Calculated properties

r²SCAN run on tetragonal MoSi₂ (I4/mmm), Ni on the Si site (remark: not checked against measurements; may not be converged with the cell's size) finished: dissolution energy of Ni with elemental bulk Ni and Si as reference states = 1.62 eV